Computed values

Crystal, System, Theory, Remark, Result
amorphous ternary oxide containing indium and zinc in a mole ratio of 5 to 1, "O atom (bonded to 2 In and 1 Zn; to 2 In and 2 Zn without the defect; 3.21 Å from the defect) at an O vacancy holding two H (charge +2; as one H on metal and a hydroxyl; the missing O was bonded to 2 In and 1 Zn; nearest metals Zn at 1.8 Å, In at 2.2 Å, In at 2.5 Å, In at 3.4 Å and In at 3.4 Å)", HSE06 on r2SCAN geometries, such values missed their lab check; a learned potential made the glass, ¹⁷O NMR quadrupolar coupling parameter C_Q -3.21 MHz
amorphous InGaZnO_x (In/Ga/Zn molar ratio 3/2/1), "O atom (of a hydroxyl; neighbours Ga at 1.96 Å (which has 5 O), In at 2.21 Å (5 O), In at 2.46 Å (6 O); H at 0.974 Å; 0.97 Å from the defect) at an O vacancy holding two H (charge +2; as one H on metal and a hydroxyl; the missing O was bonded to 2 In and 2 Ga; nearest metals Ga at 1.7 Å, In at 2.3 Å, In at 2.4 Å, Ga at 2.6 Å and In at 3.5 Å)", LAK on r2SCAN geometries, "such values missed their lab check; a learned potential made the glass; the sign means little, as η is near 1", ¹⁷O NMR quadrupolar coupling parameter C_Q -6.13 MHz; EFG tensor asymmetry 0.79
amorphous InGaZnO_x (In/Ga/Zn molar ratio 2/3/1), "O atom (bonded to 3 Ga; 3.51 Å from the defect) at an O vacancy (charge 0; the missing O was bonded to 1 In and 2 Ga; nearest metals Ga at 1.5 Å, In at 1.9 Å, Ga at 2.4 Å, Ga at 3.3 Å and Ga at 3.7 Å)", LAK on r2SCAN geometries, such values missed their lab check; a learned potential made the glass, ¹⁷O NMR quadrupolar coupling parameter C_Q 4.83 MHz
amorphous InGaZnO_x (In/Ga/Zn molar ratio 3/1/2), "O atom (bonded to 2 In and 2 Zn; 3.36 Å from the defect) at interstitial H (charge +1; as a hydroxyl; nearest metals Zn at 2.4 Å, Zn at 2.5 Å, Zn at 2.7 Å, Zn at 2.8 Å and Ga at 3.1 Å)", HSE06 on r2SCAN geometries, "such values missed their lab check; a learned potential made the glass; the sign means little, as η is near 1", ¹⁷O NMR quadrupolar coupling parameter C_Q 2.25 MHz
amorphous Ga-Zn oxide (Ga:Zn = 1:5), "O atom (bonded to 4 Zn; 3.87 Å from the defect) at an O vacancy holding two H (charge +2; as one H on metal and a hydroxyl; the missing O was bonded to 4 Zn; nearest metals Zn at 1.9 Å, Zn at 2.0 Å, Zn at 2.4 Å, Zn at 2.7 Å and Zn at 3.5 Å)", DFT-r2SCAN, such values missed their lab check; a learned potential made the glass, ¹⁷O NMR quadrupolar coupling parameter C_Q -2.76 MHz; EFG tensor asymmetry 0.88
amorphous In-Zn oxide (In:Zn = 1:2), "O atom (bonded to 1 In and 3 Zn; 3.32 Å from the defect) at an O vacancy holding two H (charge +2; as one H on metal and a hydroxyl; the missing O was bonded to 2 In and 2 Zn; nearest metals Zn at 1.9 Å, In at 2.4 Å, Zn at 2.7 Å, In at 2.7 Å and Zn at 3.1 Å)", HSE06 on r2SCAN geometries, such values missed their lab check; a learned potential made the glass, ¹⁷O NMR quadrupolar coupling parameter C_Q -2.67 MHz
amorphous ternary oxide containing indium and gallium in a mole ratio of 2 to 1, "O atom (bonded to 4 In at 2.08 to 2.37 Å), defect-free, quenched sample 4", DFT-r2SCAN, such values missed their lab check; a learned potential made the glass, ¹⁷O NMR quadrupolar coupling parameter C_Q 2.19 MHz; EFG tensor asymmetry 0.41
amorphous InGaZnO_x (In/Ga/Zn molar ratio 1/4/1), "O atom (bonded to 2 Ga and 1 Zn; 3.68 Å from the defect) at an O vacancy (charge +2; the missing O was bonded to 2 Ga and 1 Zn; nearest metals Zn at 2.0 Å, Ga at 2.3 Å, Ga at 2.6 Å, In at 3.0 Å and Ga at 3.7 Å)", LAK on r2SCAN geometries, such values missed their lab check; a learned potential made the glass; includes a lasting rearrangement of the glass, ¹⁷O NMR quadrupolar coupling parameter C_Q 4.98 MHz
amorphous Ga-Zn oxide (Ga:Zn = 1:2), "O atom (bonded to 1 Ga and 3 Zn; 3.99 Å from the defect) (the lower in coupling of 2 such) at an O vacancy (charge +2; the missing O was bonded to 2 Ga and 1 Zn; nearest metals Zn at 2.8 Å, Ga at 2.9 Å, Ga at 3.0 Å, Zn at 3.0 Å and Ga at 3.3 Å)", DFT-r2SCAN, such values missed their lab check; a learned potential made the glass; includes a lasting rearrangement of the glass, ¹⁷O NMR quadrupolar coupling parameter C_Q 2.18 MHz; EFG tensor asymmetry 0.75
amorphous ternary oxide containing indium and gallium in a mole ratio of 1 to 2, "O atom (bonded to 1 In and 2 Ga; 3.28 Å from the defect) at interstitial H (charge +1; as a hydroxyl; nearest metals Ga at 2.5 Å, In at 2.6 Å, Ga at 2.7 Å, Ga at 2.8 Å and In at 3.2 Å)", HSE06 on r2SCAN geometries, such values missed their lab check; a learned potential made the glass, ¹⁷O NMR quadrupolar coupling parameter C_Q 5.55 MHz
amorphous InGaZnO4 (cooled at 3 K/ps), "O atom (bonded to 2 Ga and 1 Zn; 2.90 Å from the defect) at an O vacancy (charge +2; the missing O was bonded to 1 Ga and 2 Zn; nearest metals Zn at 2.2 Å, Ga at 2.7 Å, Zn at 2.8 Å, Zn at 3.0 Å and Ga at 3.5 Å)", DFT-r2SCAN, such values missed their lab check; a learned potential made the glass; includes a lasting rearrangement of the glass, ¹⁷O NMR quadrupolar coupling parameter C_Q 4.90 MHz; EFG tensor asymmetry 0.55
amorphous In-Ga oxide (In:Ga = 3:1), "O atom (bonded to 3 In and 1 Ga at 1.91 to 2.23 Å), defect-free, quenched sample 5", HSE06 on r2SCAN geometries, such values missed their lab check; a learned potential made the glass, ¹⁷O NMR quadrupolar coupling parameter C_Q -1.44 MHz
amorphous In-Ga-Zn oxide (In:Ga:Zn = 2:1:2), "O atom (bonded to 1 In and 3 Zn; 3.74 Å from the defect) at an O vacancy (charge +2; the missing O was bonded to 1 In, 1 Ga and 1 Zn; nearest metals Ga at 1.9 Å, Zn at 2.0 Å, In at 2.6 Å, Ga at 3.3 Å and Ga at 3.3 Å)", LAK on r2SCAN geometries, such values missed their lab check; a learned potential made the glass; includes a lasting rearrangement of the glass, ¹⁷O NMR quadrupolar coupling parameter C_Q 2.01 MHz
amorphous Ga-Zn oxide (Ga:Zn = 2:1), "O atom (bonded to 2 Ga and 1 Zn; 2.90 Å from the defect) at interstitial H (charge +1; as a hydroxyl; nearest metals Ga at 2.4 Å, Ga at 2.5 Å, Zn at 2.5 Å, Ga at 2.6 Å and Ga at 3.4 Å)", HSE06 on r2SCAN geometries, such values missed their lab check; a learned potential made the glass; includes a lasting rearrangement of the glass, ¹⁷O NMR quadrupolar coupling parameter C_Q 6.54 MHz
amorphous ternary oxide containing indium and zinc in a mole ratio of 1 to 1, "O atom (bonded to 2 In and 2 Zn; 3.61 Å from the defect) at an O vacancy holding two H (charge +2; as one H on metal and a hydroxyl; the missing O was bonded to 3 In and 1 Zn; nearest metals Zn at 1.8 Å, In at 2.2 Å, In at 2.3 Å, In at 2.8 Å and In at 3.0 Å)", HSE06 on r2SCAN geometries, such values missed their lab check; a learned potential made the glass, ¹⁷O NMR quadrupolar coupling parameter C_Q 1.87 MHz
amorphous ternary oxide containing gallium and zinc in a mole ratio of 5 to 1, "O atom (bonded to 3 Ga; 3.60 Å from the defect) at interstitial H (charge +1; as a hydroxyl; nearest metals Ga at 2.4 Å, Ga at 2.5 Å, Ga at 2.7 Å, Ga at 3.1 Å and Ga at 3.4 Å)", DFT-r2SCAN, such values missed their lab check; a learned potential made the glass; includes a lasting rearrangement of the glass, ¹⁷O NMR quadrupolar coupling parameter C_Q 6.36 MHz; EFG tensor asymmetry 0.31